DFT results

a single Sb adatom on 4H-SiC(0001), with one H on each top Si atom, unreacted with the surface | rev-vdW-DF2 (remark: the same calculation in r2SCAN+rVV10 missed its lab check; rests on an intact structure that is metastable against reacting with the surface) | adsorption energy relative to the isolated gas-phase atom (positive = exothermic) 0.16 eV
single Mg adatom on hydroxylated monoclinic HfO2(-111), with 2.3 terminal OH and 2.3 bridging OH per nm², no reaction with the surface | r2SCAN+rVV10 (remark: this method missed its lab check) | adsorption energy relative to the isolated gas-phase atom (positive = exothermic) 0.85 eV